Computed values

Task: estimate the r²SCAN+rVV10 result for a-AlHfMgON (21.4 at.% Al, 13.2 at.% Hf, 4.3 at.% Mg, 58.1 at.% O and 3.1 at.% N) (remark: a learned potential made the glass).
Answer: density 5.877 g/cm³, Young's modulus 152.784 GPa, mean coordination of the cations 5.197, mean bond length 1.960 Å and formation energy -3.281 eV/atom

Task: estimate the r²SCAN+rVV10 result for a-Se-Ge-As-S (27 at.% Ge, 23 at.% As and 19 at.% S, balance Se) (remark: a learned potential made the glass).
Answer: electronic dielectric constant 7.47 and static dielectric constant 11.3